YAu₂ (No. 139), (101) slab, Au-terminated, with Y beneath
functional: r²SCAN
γ_surf: 1.4 J m⁻²

AlSb₀.₉₆₄N₀.₀₃₆ (No. 216), random mixed crystal
functional: r2SCAN+rVV10
V/N: 28 Å3/atom

C₅H₆O₆U (No. 14), (101̄) slab, terminated by half a plane of O, with H (out of HCO₂), O (out of UH₂C₃O₂), half a plane of H, UH₂C₃O (out of UH₂C₃O₂), CO, CO₂ (out of HCO₂), H, half a plane of O and H beneath, from the bulk band edges
functional: r2SCAN+rVV10
ionization potential: 7.9 eV

BaAl₄O₇ (No. 31), aluminum-site vacancy (V_Al), 4b site (0.25, 0.18, 0.47), under growth conditions most favorable to the defect
functional: r2SCAN with HSE06 band edges
remark: further charges may be stable
E_form (EF at midgap): 3.75 eV

monoclinic barium orthotitanate, nitrogen replacing oxygen (N_O), Wyckoff position 4e (0.28, 0.01, 0.57), at the chemical potential limit most favorable to the defect
functional: r2SCAN with HSE06 band edges
remark: further charges may be stable
E_form (EF at midgap): 1.59 eV

Ti3AlC (Pm-3m), (111) surface, ending in half a plane of C over Ti3Al
functional: r²SCAN
outward relaxation of surface C atoms relative to the slab center: -0.23 Å

Sc₄Ir₂Cu (No. 166), (011̄2) slab, terminated by half a plane of Cu, with 2 Sc beneath
functional: r²SCAN
γ_surf: 1.4 J m⁻²

PuRu₃B₂ (No. 191), (112̄0) slab, terminated by half a plane of Ru, with PuRuB₂ beneath
functional: r²SCAN
tensile surface stress τ averaged over in-plane directions: -0.2 N/m